First-principles data

Compound	System	Theory	Remark	Result
thermal RuSi ALD with Ru3(CO)12 in the first half-cycle and SiH2I2 in the second on the Ru/Si-terminated RuSi(110) substrate (CsCl structure type)	doses: 10 Pa for 2 s then 100 Pa for 10 s, with 5 s purges	a mean-field microkinetic model on RPBE//rev-vdW-DF2 (worse than guessing on published processes)	this model missed its lab check; growth from the precursor alone may be false; the model has no sink for the precursor's carbon, so any that stays limits growth; some by-products' volatility is assumed; unlimited, CVD-like growth from an endless supply of gas, off the film's composition, with solid C favoured	net areal density of Ru atoms added per cycle at 100 °C 12 atoms/nm²; net areal density of Si atoms added per cycle at 100 °C 18 atoms/nm²
bare m-WO3(001) surface	ordered monolayer of the thiol C4H10S (R-SH → RS* + H*, R = butyl, H* on a surface anion)	r2SCAN+rVV10 on rev-vdW-DF2 geometries	this kind of calculation missed its lab check; at one density or more, protons moved, so the layer isn't quite the equation's product	grafting density that minimizes the energy per molecule (candidates 1.84 and 3.69) 1.84 molecules/nm²